Calculated properties

Formula, Case, Functional, Remark, Result
aqueous cleavage of the B-N bond of B(NH2)(OH)-NHB(NH2)2 (a cluster model of boron nitride) by OH⁻, "3 further explicit waters, etchant at 1 mol/L, associative path", ωB97M-V/SMD//B3LYP-D4, this method missed its lab check; the change with temperature is unreliable, activation free energy at 80 °C (largest rise from the reactants or any earlier minimum) 94.4 kJ/mol; per-bond log10 TST rate (rate in s⁻¹) for 1 M etchant at T = 80 °C -1.1
aqueous cleavage of the Hf-O bond of Hf(OH)3-OAl(OH)2(H2O) (a cluster model of doped or mixed HfO2) by HF with H3O⁺, "3 further explicit waters, etchant at 1 mol/L, its parts already together, a path on which the metal first binds the new group", ωB97M-V/SMD//B3LYP-D4, "this method missed its lab check; the change with temperature is unreliable; the metal has fewer neighbors than in many solids, so may react far more easily than its film; the metal may hold too few waters; ωB97M-V's barriers on metals are below measured ones; forms with a further bridge, which can be much lower, were left out", activation free energy at 80 °C (largest rise from the reactants or any earlier minimum) 42.4 kJ/mol; common logarithm of the transition-state theory (TST) rate per bond per second with 1 molar pre-associated etchant at 80 °C 6.6
Si-Si scission by H2O(l) (Si model cluster: Si(OH)2F-SiH3), "3 further explicit waters, in pure water, associative path", ωB97M-V/SMD//B3LYP-D4, this method missed its lab check; the change with temperature is unreliable, activation free energy at 80 °C (largest rise from the reactants or any earlier minimum) 93.3 kJ/mol; log10 of the Eyring rate constant per bond (s⁻¹) in pure water at 80 °C -0.9; activation free energy at 160 °C (largest rise from the reactants or any earlier minimum) 106.8 kJ/mol; log10 of the Eyring rate constant per bond (s⁻¹) in pure water at 160 °C 0.1
aqueous cleavage of the Si-O bond of Si(OSi(OH)3)F2-OSi(OH)3 (a cluster model of SiO2) by HF, "3 further explicit waters, etchant at 1 mol/L, associative path", ωB97M-V/SMD//B3LYP-D4, this method missed its lab check; the change with temperature is unreliable, activation free energy at 80 °C (largest rise from the reactants or any earlier minimum) 47.9 kJ/mol; per-bond log10 TST rate (rate in s⁻¹) for 1 M etchant at T = 80 °C 5.8
aqueous oxidation of the Si-H bond of Si(OSiH3)(SiH3)2-H (a cluster model of silicon's native oxide) by HO2⁻, "3 further explicit waters, etchant at 1 mol/L, multistep oxidation", ωB97M-V/SMD//B3LYP-D4, "this method missed its lab check; the change with temperature is unreliable; probably too high, as this functional overestimates saddles with a long O-O bond", activation free energy at 80 °C (largest rise from the reactants or any earlier minimum) 65.4 kJ/mol; per-bond log10 TST rate (rate in s⁻¹) for 1 M etchant at T = 80 °C 3.2
aqueous cleavage of the Si-N bond of Si(NH2)2(OH)-NHSiH3 (a cluster model of silicon nitride) by HO2⁻ (keeping its O-O bond), "3 further explicit waters, etchant at 1 mol/L, associative path", ωB97M-V/SMD//B3LYP-D4, this method missed its lab check; the change with temperature is unreliable; ωB97M-V's Si-N barriers are far below those from measured etch rates, activation free energy at 80 °C (largest rise from the reactants or any earlier minimum) 56.1 kJ/mol; per-bond log10 TST rate (rate in s⁻¹) for 1 M etchant at T = 80 °C 4.6
aqueous cleavage of the B-O bond of B(OH)2-OSi(OH)3 (a cluster model of borosilicate glass) by NH2OH (by its O), "3 further explicit waters, etchant at 1 mol/L, associative path", ωB97M-V/SMD//B3LYP-D4, this method missed its lab check; the change with temperature is unreliable, activation free energy at 80 °C (largest rise from the reactants or any earlier minimum) 61.0 kJ/mol; per-bond log10 TST rate (rate in s⁻¹) for 1 M etchant at T = 80 °C 3.8
cleavage of the Ge–Si bond by aqueous HF2⁻ in the GeH2(OH)-SiH3 cluster model of SiGe, "3 further explicit waters, etchant at 1 mol/L, direct path with no adduct", ωB97M-V/SMD//B3LYP-D4, this method missed its lab check; the change with temperature is unreliable; ωB97M-V's barriers for Ge and SiGe are far above those from measured etch rates, activation free energy at 80 °C (largest rise from the reactants or any earlier minimum) 154.7 kJ/mol; per-bond log10 TST rate (rate in s⁻¹) for 1 M etchant at T = 80 °C -10.0